Formula  Space group  System  Theory  Remark  Result
gaseous ScF2  -  -  ωB97M-V//PBE0-D3(BJ)  -  spin multiplicity 2S+1 of the electronic ground state 2
gaseous W(O)H  -  name: hydridooxotungsten  binary-encounter-Bethe (BEB) theory on Hartree-Fock orbitals with an ωB97M-V threshold  not checked against measurements; Hartree-Fock's electronic state may differ from DFT's  electron collisional ionisation rate coefficient in a Maxwellian plasma with kT_e = 2 eV 2.7e-16 m³/s; electron collisional ionisation rate coefficient in a Maxwellian plasma with kT_e = 3 eV 1.9e-15 m³/s; electron collisional ionisation rate coefficient in a Maxwellian plasma with kT_e = 5 eV 1.1e-14 m³/s; electron collisional ionisation rate coefficient in a Maxwellian plasma with kT_e = 10 eV 5.1e-14 m³/s
Ti-doped polar orthorhombic ZrO2 (Pca2₁) with Ti on 6.25% of cation sites  -  (111) film with ε_xx = ε_yy = +1% in the film plane, one quasirandom Zr30Ti2O64 supercell, monodomain, index 1 for the long axis, index 3 for the polarization direction relative to fluorite  DFT-LDA  not checked against measurements  C11 324 GPa; C22 369 GPa; C33 360 GPa; C23 113 GPa; C13 89 GPa; C12 119 GPa
amorphous In-Ga-Zn-O (In:Ga:Zn = 2:1:1)  -  In atom (bonded to 6 O at 2.06 to 2.56 Å), quenched structure 4, no defects  r²SCAN with semicore states  such values missed their lab check, which had only other elements; a learned potential made the glass  C_Q (e²qQ/h) of ¹¹⁵In 304 MHz
Cu (copper)  Fm-3m  pair of substitutional aluminum (replacing copper) and interstitial boron atoms, supercell of 108 sites, pair distance 4.06 Å, 1 shared host neighbour, B with 6 neighbouring Cu  RPBE on rescaled r²SCAN geometries  not checked against measurements; the lone B has another site of nearly the same energy; may not be converged with the k-mesh  binding energy (positive for attraction) 0.021 eV
O-vacancy defect near the interface of an amorphous Al2O3 film on amorphous InGa3Zn2O8  -  with the Fermi level at the a-InGa3Zn2O8 VBM and O2 molecules as reference state, 5.0 Å into a-InGa3Zn2O8 from interface 1, bonds to 2 gallium and 2 zinc  r2SCAN meta-GGA  one site in one model; includes a wider rearrangement of the stack; not converged with the cell's size; a lower structure may be missing; not checked against measurements  E_form(q = +2) 0.30 eV
P42/nmc-phase HfO2 with 1.56% O-site vacancies left uncompensated  -  clamping: polar-phase (111) plane at 0% biaxial strain, orientation: lowest in energy for this phase, cell: Hf32O63  DFT-LDA  not checked against measurements  ε_∞ (mean) 5.41
clean TiN(100) surface  -  ordered monolayer of the phosphonic acid C4H11O3P (R-PO(OH)2 → RPO3* + H2, R = butyl), grafting density 3.2 molecules/nm², 2 per simulation cell  rev-vdW-DF2  this kind of calculation missed its lab check; such changes were mostly too negative  work function change upon coating 0.82 eV
reaction cyclo[C(C(C)(CH))CHCHC(CH2)CHCH]* → cyclo[C(CC)CHCHC(CH2)CHCH]* + CH* on Ru(0001)  -  -  harmonic transition-state theory on RPBE//rev-vdW-DF2  -  log10 of the rate constant of the forward reaction in s⁻¹ at 200 °C 4.3; log10 of the rate constant of the forward reaction in s⁻¹ at 300 °C 5.9; log10 of the rate constant of the forward reaction in s⁻¹ at 400 °C 7.1; log10 of the backward rate constant in site⁻¹ s⁻¹ at 300 °C and unit coverages 2.8
α-cristobalite SiO2(101) slab with single (Q3) silanols at a coverage of 4.9 nm⁻²  -  C atom (in C7H10HfN; bonded to 3 H and N) of the adsorbed product of the step O-Hf(C5H5)(NMe2)2* → O-Hf(C5H5)(NMeCH2)* + HNMe2 (earlier: HfCp(NMe2)3 binds at O-H and loses NMe2 as HNMe2), surface coverage 0.61 nm⁻²  r²SCAN+rVV10  the product may have lower forms  minimum C–H bond length 1.09 angstrom; largest bond length d(C–H) 1.10 angstrom; bond distance R(C–N) 1.45 angstrom; z coordinate relative to the highest non-hydrogen atom of the slab without adsorbate 1.6 angstrom
Rh(100) surface carrying 13.9 adsorbed oxygen atoms per nm², with no termination before adsorption  -  1.15 nm² supercell  r²SCAN+rVV10  a rebuilt layer, which a real surface needn't reach; its electronic state is in doubt  broken backbonds per supercell 16
one Al atom on free-standing pristine monolayer 1H-WSe2, at 2% biaxial tension  -  where it lands, in a periodic sheet of 81 atoms  HSE06+rVV10 on r²SCAN+rVV10 geometries  the spin state depends on the k-mesh  absolute HOMO level on the vacuum scale, atom side -3.98 eV; lowest unoccupied eigenvalue aligned to the electrostatic vacuum potential on the atom's side -3.72 eV
Ba-doped polar orthorhombic HfO2 (Pca2₁) with Ba on 3.12% of cation sites and charge-compensating vacancies on 1.56% of O sites  -  (001) film, ε_xx = ε_yy = -3%, single SQS cell (Hf31BaO63), lowest unconstrained switching pathway found, 32 f.u. switched  HSE06 on r²SCAN+rVV10 geometries  not checked against measurements; the path passes a structure below both polar states  polarization reversal barrier 31.6 meV per formula unit
gas-phase dissociative electron attachment e⁻ + Al(EtCp)Me2 → AlMe2 + EtCp⁻  -  -  B2GP-PLYP-D3(BJ)//ωB97X-D3(BJ)  not checked against measurements  reaction threshold energy from thermochemistry at 0 K 1.62 eV
gaseous ZrH(NHMe)3⁺  -  doublet, cation of: hydridotris(methylamido)zirconium  ωB97X-D3(BJ)  -  center–ligand internuclear distance R(Zr–H) 1.862 angstrom; shortest distance from the central zirconium atom to a ligand nitrogen atom 1.975 angstrom; longest Zr(center)–N(ligand) distance 2.248 angstrom; minimum H-Zr-N angle 100 degrees; ∠(H–Zr–N)_max 117 degrees; smallest ∠(N–Zr–N) 97 degrees
gas-phase reaction Si(CH3)3(OC(CH3)(CHC(CH3)(O))) → Si(CH3)3(OH) + CH3C(O)CHCCH2  -  -  CCSD(T)//PBE0-D3(BJ)  not checked against measurements  ΔH_298K of reaction 119.4 kJ mol⁻¹
La5Cu4P4O4Cl2  I4/mmm  crystal structure from r2SCAN  LAK  -  ballistic conductance per unit area across the (001) plane 0.00124 ×10¹⁵ S/m²; ballistic conductance per unit area across the (100) plane 0.186 ×10¹⁵ S/m²; ballistic conductance per unit area across the (110) plane 0.161 ×10¹⁵ S/m²; ballistic conductance per unit area across the (101) plane 0.185 ×10¹⁵ S/m²; ballistic conductance per unit area across the (111) plane 0.161 ×10¹⁵ S/m²
zinc-blende aluminium arsenide  F-43m  La atom occupying an Al lattice site  DD-RSH-CAM  -  zero-phonon line energy E_ZPL for capture of an electron by the defect with charge +1 1.74 eV; relaxation energy E_rel (electron capture, initial charge +1) 0.42 eV; average phonon energy for electron capture in charge state +1 23 meV; classical barrier height E_b for radiationless electron capture at defect charge +1 1.02 eV; E_em (radiative e⁻ capture, initial charge +1) 1.31 eV; PL FWHM (300 K, electron capture, initial charge +1) 0.36 eV
O vacancy near the interface of SiO2 on the ±c polar faces of 4H-SiC  -  5.2 Å into the amorphous SiO2 from interface 1, the Si face, (0001), of 4H-SiC against SiO2, total charge 0, reaction: Si-Si + H2O → Si-OH + H-Si  HSE06 hybrid DFT  one path at one site in one model; not checked against measurements  E_IS − E(site⁰) − E(H2O, gas) 0.09 eV; energy of the transition state with respect to the neutral site plus free H2O 1.32 eV; energy of the reaction-path end point relative to the neutral site and H2O at infinite separation -1.86 eV
MoSi2 (moly disilicide)  I4/mmm  N replacing Si at a stacking fault with (110) fault plane, displacement vector 1/4[1-11]  PBEsol on r²SCAN geometries  not checked against measurements; a lower structure may be missing  E_seg at the site nearest the fault plane, negative for binding -0.002 eV; E_seg at the most stable site near the fault, negative for binding -0.273 eV
a free-standing (101) film of 6 cation layers cut from tetragonal (P42/nmc) HfO2  -  indexed on a 3.6 × 3.6 × 5.2 Å cell, bare, doped with 1 Al for Hf and 1 F for O per 45 Å² cell, dopants in the second cation layer  LDA on r²SCAN+rVV10 geometries  not checked against measurements; the doped film is only metastable  solution energy (taking up corundum and HF and giving off monoclinic HfO2 and H2O) 0.110 eV per Al; vacuum-level offset of the doped film minus that of the undoped film (dopant-side face relative to the opposite face) -0.55 eV
polar orthorhombic (Pca21) HfO2 with Sc on 12.5% of the cation sites and compensating vacancies on 3.12% of the O sites  -  (001) film at -2% biaxial strain, one quasi-random Hf28Sc4O62 cell  DFT-LDA  not checked against measurements  mean strain-clamped static permittivity, electronic plus ionic 20.4; static relative permittivity ε_r along the film normal at constant strain 22.6; ε_∞ (mean) 5.11; static relative permittivity ε_r along the long axis a at constant strain 18.1; κ along b (static, fixed strain) 20.5; ε_33^S (static, polar axis c) 22.6
reduced-density amorphous InGaZnO4 (ρ = 4.75 g cm⁻³)  -  O atom (bonded to 1 In and 2 Ga; 2.91 Å from the defect) at an O vacancy holding one H (charge -1; as H on metal; the missing O was bonded to 1 In, 1 Ga and 2 Zn; nearest metals Zn at 1.7 Å, Ga at 2.0 Å, Zn at 2.3 Å, In at 2.5 Å and Zn at 3.2 Å)  r2SCAN meta-GGA  such values missed their lab check; a learned potential made the glass; it may ionize in a larger cell; metals trap two of the electrons, and in HSE06 such forms are almost never as stable as charge +1  electric quadrupole coupling constant C_Q of the O-17 nucleus 6.10 MHz; electric-field-gradient (EFG) asymmetry η 0.13
amorphous In-Ga-Zn-O (In:Ga:Zn = 2:1:2)  -  In atom (bonded to 5 O at 2.03 to 2.23 Å), quenched structure 4, no defects  LAK on r²SCAN geometries  such values missed their lab check, which had only other elements; a learned potential made the glass  C_Q (e²qQ/h) of ¹¹⁵In -159 MHz
amorphous In-Ga-Zn-O (In:Ga:Zn = 4:2:3)  -  Ga atom (bonded to 4 O; 3.18 Å from the defect) at an O vacancy holding two H (charge 0; as two H on metals; the missing O was bonded to 3 In and 1 Zn; nearest metals Zn at 2.1 Å, In at 2.2 Å, In at 2.3 Å, In at 2.5 Å and Zn at 3.1 Å)  HSE06 on r²SCAN geometries  such values missed their lab check; a learned potential made the glass; the sign means little, as η is near 1  C_Q (e²qQ/h) of ⁷¹Ga -16.2 MHz
F-covered amorphous HfO2 (6.7 F atoms/nm²)  -  reaction Hf* + F* + H(Me2amd)(g) → Hf(Me2amd)* + HF(g) (Me2amd = N,N'-dimethylacetamidinate) at a top Hf atom (originally bonded to 5 F and 1 O), 1.19 nm² supercell  rev-vdW-DF2//r²SCAN+rVV10  not checked against measurements; one patch of a glass that a learned potential made; the surface is metastable, as it has a lower form  reaction energy ΔE for taking up the ligand 0.05 eV
reaction Cu(cyclo[CH2CH2CHCHCH2CHCHCH])* → Cu* + cyclo[CH2CH2CHCHCH2CHCHCH]* on Al-terminated θ-CuAl2(001)  -  -  optB88-vdW//rev-vdW-DF2  this method puts whole depositions too far uphill; the surface itself rearranges  reaction energy with each species adsorbed separately 0.08 eV
gas-phase reaction Mo(OtBu)6 → Mo(OH)(OtBu)5 + Me2C=CH2  -  -  ωB97M-V//PBE0-D3(BJ)  not checked against measurements  H_TS − H_reactants at 298 K, single step 183.9 kJ mol⁻¹; G_TS − G_reactants at 298 K and 1 bar, single step 182 kJ mol⁻¹; G_TS − G_reactants at 500 K and 1 bar, single step 182 kJ mol⁻¹; G_TS − G_reactants at 700 K and 1 bar, single step 183 kJ mol⁻¹
Ir (iridium)  Fm-3m  freestanding (100) thin film (t = 0.77 nm), slab of 4 atomic layers, ordered H adlayer (6.7 atoms/nm²) on the top surface  PBEsol on rescaled r²SCAN geometries  this method missed its lab check on elements' work functions  (Φ_top + Φ_bottom)/2 5.68 eV
gas-phase SnClI fragmenting into SnCl and atomic iodine  -  -  r²SCAN-D4//ωB97X-D3(BJ)  not checked against measurements  BDE at 0 K 2.76 eV
the gas-phase reaction BiH2(OMe) → BiH2 + OMe  -  -  r²SCAN-D4//PBE0-D3(BJ)  not checked against measurements  BDE_298 212.7 kJ mol⁻¹
wurtzite AlN  P63mc  As on N's site, charge +1, spin 1/2, about C3v symmetry, nucleus: N with 4 Al at 1.88 to 1.91 Å, 3.19 Å from the atom with the most spin, mean of 3 alike  HSE06 hybrid DFT  -  p contribution to the site's PAW-sphere spin magnetisation 0.030 electrons